{"formula": "magnesium aluminum nitride Mg₃Al₂N₄", "sg": "C2/c", "case": "neutral Al-on-Mg antisite defect (6-fold site), 36-atom host supercell, chemical potentials taken from the elemental phases", "xc": "DFT-PBE", "ΔE_f [eV]": 2.1}
{"formula": "Cd2 O4 Si1(010) surface", "sg": "Pbam", "case": "14.6-Å-thick slab", "xc": "PBEsol+D3", "IP [eV]": 5.2}
{"formula": "strontium zirconium tin oxide Sr₂ZrSnO₆", "sg": "P4/mbm", "case": "(100) surface plane, 8.7-Å-thick slab", "xc": "HSE03", "electron affinity [eV]": 3.3}
{"formula": "niobium molybdenum tantalum sulfide NbMo₂TaS₈", "sg": "P-6m2", "case": "neutral interstitial H, 36-atom host supercell, chemical potentials taken from the elemental phases", "xc": "MACE-MPA-0 (machine-learned potential)", "remark": "doubtful: it includes the strain energy of another functional's geometry", "ΔE_f [eV]": -0.1}
{"formula": "rhombohedral Bi(10-11) surface", "sg": "R-3m", "case": "11.3-Å-thick slab", "measured": "Bi (rhombohedral, R-3m): work function 4.4 eV (photoelectric)", "xc": "DFT (LDA)", "remark": "doubtful", "work function φ [eV]": 4.6}
{"formula": "ZrTiN2", "sg": "P4/mmm", "case": "(110) surface, 11.1 Å film", "xc": "PET-OMat-S (machine-learned potential)", "E_surf [J/m^2]": 1.1}
{"formula": "F2 Ta1 Te1", "sg": "P4/mmm", "case": "neutral Ta vacancy defect, 32-atom host supercell, chemical potentials taken from the elemental phases", "xc": "rev-vdW-DF2", "remark": "doubtful: it includes the strain energy of another functional's geometry", "ΔE_f [eV]": -1.3}
{"formula": "tungsten molybdenum sulfide WMo₂S₆", "sg": "Cm", "case": "sheet, 3 layers thick", "xc": "optB88-vdW", "remark": "doubtful", "electron affinity [eV]": 4.4}
{"formula": "ordered Hf₀.₈Zr₀.₂N", "sg": "I4/m", "case": "neutral N vacancy defect (next to 4 Hf and 2 Zr), calculated in a cell of 30 atoms", "xc": "DFT (r2SCAN)", "electronic DOS in a window of about ±0.4 eV centered on the Fermi energy [states/eV per atom]": 0.314}
{"formula": "wurtzite ZnO", "sg": "P63mc", "case": "(10-10) surface, 5.7 Å film", "xc": "PET-OMAD-S (machine-learned potential)", "E_surf [J/m^2]": 0.9}
{"formula": "Br2 Mn1 S2 Ti1", "sg": "Pmm2", "xc": "rev-vdW-DF2", "length of lattice vector a [angstrom]": 3.536, "cell parameter along the b axis [angstrom]": 4.859, "c-axis length [angstrom]": 7.634, "volumetric mass density [g/cm^3]": 4.137, "nearest-neighbor distance averaged over all atoms [angstrom]": 2.473, "average spacing between adjacent layers [angstrom]": 7.634}
{"formula": "C3 Ge2 Si5(100) surface", "sg": "C2", "case": "7.6-Å-thick slab", "xc": "DFT-PBEsol", "nearest-neighbor distance averaged over all atoms [angstrom]": 1.971, "slab thickness d between the centres of the outermost atoms [angstrom]": 6.658, "shortest interatomic distance [angstrom]": 1.788}